First-principles data

Calculations on RbTiO(NO3)3 in No. 4 with r2SCAN yield an electronic permittivity of 2.65.